| Formula | Space group | System | Functional | Net spin moment of the cell [μB] | Largest spin moment on one atom [μB] |
|---|---|---|---|---|---|
| NaMgVO$_4$ | Cmcm, orthorhombic | neutral vanadium on the magnesium site, simulation box of 28 atoms | LDA+U | 3 | 2.425 |